Ga$_{4}$Al$_{3}$N$_{3}$Sb$_{4}$ (R3m, no. 160) by PBEsol => density of states within about 0.4 eV of the Fermi level 0.333 states/eV per atom
ordered InAs$_{0.4}$Sb$_{0.6}$ (R-3m, no. 166) by BEEF-vdW => calculated band gap 0.0 eV [measured: InAs0.4Sb0.6 (alloy, F-43m): optical gap 0.1 eV (298 K, approximate composition of gap minimum; may be raised by Moss-Burstein shift, optical absorption)]